Computed values

a film of Fd-3m ZnCr2O4(100) on Fd-3m Ge(100) was studied in r2SCAN+rVV10 with HSE06 band edges, where its VBO (film relative to the substrate) equals -2.51 eV and its CBO (film relative to the substrate) equals 1.07 eV.

a film of Fm-3m CaTe(100) on F-43m BAs(110) was studied in r2SCAN+rVV10 with HSE06 band edges, where its VBO (film relative to the substrate) equals 0.0432 eV and its CBO (film relative to the substrate) equals 0.313 eV.

a film of Fm-3m Ag(111) on R-3m RbTmO2(0001) was studied in r2SCAN+rVV10 (remark: this method failed a lab check: work of separation), where its interfacial work of separation equals 0.409 J m-2.

Fm-3m Au(111) on Fm-3m Na2O(111) was studied in r2SCAN+rVV10, where its minimum atom–atom distance between film and substrate equals 2.90 Å and its potential step due to the interface dipole equals 2.24 eV.

the P-3m1 PtSe2(0001)/P2_1/c LaVO4(001) interface was studied in r2SCAN+rVV10 with HSE06 band edges (remark: this method failed a lab check: a barrier's change between two metals on one substrate), where its φBn equals 1.62 eV and its φBp equals 3.50 eV.

Within r2SCAN+rVV10 with HSE06 band edges, a film of Pnma LaAsTe(101) on Fm-3m MgO(100) is found to have a VBO (film relative to the substrate) of 3.12 eV and a CBO (film relative to the substrate) of -3.12 eV.

ZrSe3 on MoSe2 was studied in r2SCAN+rVV10, where its interfacial binding energy (Eb) equals 17.2 meV/Å^2, its interlayer distance equals 3.52 Å and its interface dipole barrier equals -0.0616 eV.

Within r2SCAN+rVV10, a film of P6_3/mmc Re(0001) on R-3c Ga2O3(01-12), fit 2 (remark: this method failed a lab check: work of separation) is found to have an interfacial work of separation of 2.40 J m-2.

Pnma Ni2Ge(001) on R-3m YOF(0001) was studied in r2SCAN+rVV10 (remark: this method failed a lab check: work of separation), where its interfacial work of separation equals 0.592 J m-2.

MgTe/AlSb on In0.375Al0.625Sb(110) was studied in HSE06+SOC, where its VBO (first layer relative to the second layer) equals -1.30 eV, its calculated Eg(first layer) equals 3.00 eV and its calculated Eg(second layer) equals 1.36 eV.

P63/mmc Mg(10-11) on C2/c Y2SiO5(10-1) was studied in r2SCAN+rVV10 (remark: this method failed a lab check: work of separation), where its interfacial work of separation equals 0.822 J m-2.

Within r2SCAN+rVV10, a film of Pm-3m LuPd(110) on P4_2/mnm Bi2MgO6(110) is found to have a minimum atom–atom distance between film and substrate of 2.04 Å and a potential step due to the interface dipole of -3.20 eV.

Within DFT (r2SCAN), a film of Ir2Si on Ge(110) is found to have an energy per unit interface area of 1.25 J m-2.

a film of P-3m1 TiTe2(0001) on P-4m2 AlGaAs2(112) [zincblende (110)] was studied in r2SCAN+rVV10, where its minimum atom–atom distance between film and substrate equals 3.61 Å and its potential step due to the interface dipole equals 0.0907 eV.

Within r2SCAN+rVV10, a film of Cmcm KCuO2(010) on P-3m1 Nd2O2S(0001) is found to have an interfacial work of separation of 0.203 J m-2, a minimum atom–atom distance between film and substrate of 2.84 Å and a potential step due to the interface dipole of -0.648 eV.

Within r2SCAN+rVV10 with HSE06 band edges, C2/m Al2O3(100) on F-43m GaP(110) is found to have a VBO (film relative to the substrate) of -1.85 eV and a CBO (film relative to the substrate) of 2.58 eV.

Within HSE06+SOC, the Al0.5625Ga0.4375N–AlN heterointerface grown on AlN(0001) is found to have a CBO (second layer relative to the first layer) of 0.736 eV, a calculated Eg(first layer) of 4.54 eV and a calculated Eg(second layer) of 5.64 eV.

Within r2SCAN+rVV10 with HSE06 band edges, MgI2 on CdI2 is found to have a CBO (top layer relative to the bottom layer) of 1.04 eV.

P-6m2 WN(10-10) on Ia-3 Mg3P2(110) was studied in r2SCAN+rVV10, where its minimum atom–atom distance between film and substrate equals 2.10 Å and its potential step due to the interface dipole equals 1.04 eV.

Within r2SCAN+rVV10, a bilayer with LaOI on top of GeI2 is found to have an interfacial binding energy (Eb) of 9.69 meV/Å^2, an interlayer distance of 3.82 Å and an interface dipole barrier of -0.0152 eV.

Within r2SCAN+rVV10 with HSE06 band edges, a bilayer with InSe on top of BiITe (remark: this method failed a lab check: barrier for holes) is found to have a VBO (bottom layer relative to the top layer) of 0.660 eV.

Fm-3m Na2S(111) on P63/mmc SrIn2P2(0001) was studied in r2SCAN+rVV10 with HSE06 band edges, where its VBO (film relative to the substrate) equals -2.98 eV and its CBO (film relative to the substrate) equals -0.397 eV.

Within r2SCAN+rVV10, a film of Fd-3m Si(110) on Pbca ZnSb(100) is found to have an interfacial work of separation of 1.56 J m-2, a minimum atom–atom distance between film and substrate of 2.34 Å and a potential step due to the interface dipole of 0.535 eV.

a film of Fddd BaAu2P4(001) on P4/nmm SrTiN2(001) was studied in r2SCAN+rVV10, where its minimum atom–atom distance between film and substrate equals 1.67 Å.

Within r2SCAN+rVV10 with HSE06 band edges, Cmc21 Si2N2O(010) on R-3m TlSbTe2(10-14) is found to have a VBO (film relative to the substrate) of -2.00 eV and a CBO (film relative to the substrate) of 4.53 eV.

Within r2SCAN+rVV10 with HSE06 band edges, the Pm-3m NiAl(110)/P2_12_12_1 BaSiO3(001) interface (remark: this method failed a lab check: a barrier's change between two metals on one substrate) is found to have a φBn of 2.47 eV and a φBp of 3.99 eV.

Within r2SCAN+rVV10, a film of Cmcm SrSn(010) on Fm-3m Co(111) is found to have an interfacial work of separation of 1.67 J m-2, a minimum atom–atom distance between film and substrate of 2.70 Å and a CPD of -3.21 eV.

P63mc GaN(11-20) on I-42d AgGaTe2(101) was studied in r2SCAN+rVV10 with HSE06 band edges, where its VBO (film relative to the substrate) equals -1.28 eV and its CBO (film relative to the substrate) equals 0.866 eV.

Within r2SCAN+rVV10, a film of P-3m1 SrMg2Sb2(10-11) on Fm-3m CaF2(110) is found to have an interfacial work of separation of 0.676 J m-2, a minimum atom–atom distance between film and substrate of 1.94 Å and a potential step due to the interface dipole of 1.82 eV.

Within r2SCAN+rVV10, a film of Cmce Bi2TeO6(010) on Fd-3m Ca2Ta2O7(100) is found to have a minimum atom–atom distance between film and substrate of 1.99 Å and a potential step due to the interface dipole of -0.435 eV.

Within r2SCAN+rVV10, P-3m1 Ge2As2Te5(0001) on Fm-3m SrO(100) is found to have an interfacial work of separation of 0.387 J m-2, a minimum atom–atom distance between film and substrate of 3.46 Å and a potential step due to the interface dipole of 0.764 eV.

the β-Al0.25In0.25Ga1.5O3–β-Al0.25In0.5Ga1.25O3 heterointerface grown on β-Al0.25In0.25Ga1.5O3(010) was studied in a dielectric-dependent hybrid+SOC (remark: this method failed a lab check: barrier for holes), where its VBO (first layer relative to the second layer) equals -0.111 eV.